DFT results

| Formula | Symmetry | Case | Functional | Result |
|---|---|---|---|---|
| 2H-gallium antimonide | - | -1% biaxial strain in the (10-10) plane | PET-OMat-S (machine-learned potential) | wavenumber of the lowest-lying optical phonon at the Brillouin zone centre (negative if imaginary) 38.20 cm-1 |
| SnSiGe | Cm | +1.6% biaxial strain in the (100) plane | SevenNet-l3i5 (machine-learned potential) | wavenumber of the lowest-lying optical phonon at the Brillouin zone centre (negative if imaginary) 64.43 cm-1 |
| ZrPtSi | Pnma | - | PBEsol | wavenumber of the lowest-lying optical phonon at the Brillouin zone centre (negative if imaginary) 79.62 cm-1 |
| ZnMnNiO4 | Imma, orthorhombic | - | PET-OMat-S (machine-learned potential) | wavenumber of the lowest-lying optical phonon at the Brillouin zone centre (negative if imaginary) 138.8 cm-1 |
| CoRu | P4/mmm, tetragonal | - | PBEsol | wavenumber of the lowest-lying optical phonon at the Brillouin zone centre (negative if imaginary) 176.3 cm-1 |
| GaAlBAs3 | P3m1, trigonal | - | SevenNet-0 (machine-learned potential) | wavenumber of the lowest-lying optical phonon at the Brillouin zone centre (negative if imaginary) 60.44 cm-1 |
| Zr4CP4 | I4/mmm, tetragonal | +0.75% biaxial strain in the (001) plane | PBEsol | wavenumber of the lowest-lying optical phonon at the Brillouin zone centre (negative if imaginary) 30.67 cm-1 |
| wurtzite MgTe | P63mc | - | PBEsol | wavenumber of the lowest-lying optical phonon at the Brillouin zone centre (negative if imaginary) 36.30 cm-1; relative permittivity εr (electronic contribution, averaged over directions) 5.573; orientationally averaged refractive index in the long-wavelength limit 2.361; linear birefringence (e-ray index minus o-ray index) 0.028 |